DFT results

Compound	System	Method	Remark	Result
mono-Cl-terminated Si(100)-(2×1) (one Cl bonded to each dimer atom)	etch step (*Si)SiCl3 → *SiCl + SiCl2(g) (SiCl2 leaving; once the site has reacted with 2 HCl), 1.18 nm² cell	transition-state theory on ωB97M-V//r2SCAN+rVV10 with a CCSD(T) cluster correction	r2SCAN+rVV10 missed its lab check on barriers; includes the strain of a crowded layer	base-10 logarithm of the rate constant over the barrier, in s⁻¹, at 25 °C -19.4; base-10 logarithm of the rate constant over the barrier, in s⁻¹, at 250 °C -5.4; base-10 logarithm of the rate constant over the barrier, in s⁻¹, at 600 °C 2.0
OH-terminated amorphous SiO2 (4.1 OH/nm²)	reaction O-SiMe(OMe)2* + H2O → O-SiMe(OH)(OMe)* + MeOH (co-reactant's ligand exchange; following O-H* + SiMe(OMe)3 → O-SiMe(OMe)2* + MeOH; the grafted Si is bonded to one O of the surface), 1.45 nm² cell	transition-state theory on HSE06-D3(BJ)//r2SCAN+rVV10	r2SCAN+rVV10 missed its lab check on barriers; one patch of a glass that a learned potential made	base-10 logarithm of the rate constant (s⁻¹) at 300 °C, with the adsorbed state as the initial state 1.8; base-10 logarithm of the rate constant (s⁻¹) at 400 °C, with the adsorbed state as the initial state 3.1
clean Si(001)-2×1, with one Ge atom just under the site	reaction SiH2Cl2(g) → SiHCl2* + H* (dissociative adsorption) at the two atoms of one dimer (bare Si and bare Si), 2.36 nm² cell	transition-state theory on HSE06-D3(BJ)//r2SCAN+rVV10	r2SCAN+rVV10 missed its lab check on barriers	base-10 logarithm of the rate constant (s⁻¹) at 800 °C, with the adsorbed state as the initial state 10.8; base-10 logarithm of the rate constant (s⁻¹) at 1000 °C, with the adsorbed state as the initial state 10.9